{"formula": "HfNiP", "sg": "P-6m2, No. 187", "case": "-1.2% equibiaxial strain in (0001)", "xc": "r2SCAN-L", "volume [Å^3/atom]": 14.2}